{"compound": "ordered Sr0.25Ca0.75O", "space_group": "Pm-3m, no. 221", "system": "(001) in-plane biaxial strain of +2%", "method": "DFT-r2SCAN", "energy relative to the unstrained cell [meV/atom]": 8.205, "mean in-plane stress, positive in tension [GPa]": 4.241}
{"compound": "BN", "space_group": "F-43m", "system": "+3% shear strain between [110] and [001]", "method": "GFN1-xTB (tight binding)", "energy relative to the unstrained cell [meV/atom]": 7.165, "shear stress [GPa]": 13.00}
{"compound": "beryllium mercury zinc sulfide BeHgZn2S4", "space_group": "R3m, no. 160", "system": "+0.75% uniaxial strain parallel to [1-100]", "method": "PET-OMAD-S+D3(BJ) (machine-learned potential)", "energy relative to the unstrained cell [meV/atom]": 0.236, "uniaxial stress, positive in tension [GPa]": 0.552}
{"compound": "CaGaAlSe2S2", "space_group": "P2_1, no. 4", "system": "(010) in-plane biaxial strain of +0.8%", "method": "SevenNet-0 (machine-learned potential)", "energy relative to the unstrained cell [meV/atom]": 0.932, "mean in-plane stress, positive in tension [GPa]": 0.732}
{"compound": "barium aluminum oxide BaAl2O4", "space_group": "Ama2, no. 40", "system": "(001) in-plane biaxial strain of +2%", "method": "DFT-PBEsol", "energy relative to the unstrained cell [meV/atom]": 6.472, "mean in-plane stress, positive in tension [GPa]": 3.438}
{"compound": "ordered GaP0.5As0.25Sb0.25", "space_group": "P3m1, no. 156", "system": "+1% uniaxial strain parallel to [1-100]", "method": "CAM-B3LYP", "energy relative to the unstrained cell [meV/atom]": 1.031, "uniaxial stress, positive in tension [GPa]": 1.447}
{"compound": "Ba2MnZn2As2O2", "space_group": "I4/mmm, no. 139", "system": "(001) in-plane biaxial strain of +1%", "method": "PET-OMat-S (machine-learned potential)", "energy relative to the unstrained cell [meV/atom]": 1.724, "mean in-plane stress, positive in tension [GPa]": 1.352}
{"compound": "strontium aluminum iron oxide Sr6AlFeO2", "space_group": "Fm-3m, no. 225", "system": "-1.5% uniaxial strain parallel to [111]", "method": "DFT-r2SCAN", "remark": "doubtful: the cells may be in different spin or electronic states, so their differences needn't come from the stated change", "energy relative to the unstrained cell [meV/atom]": -30.46}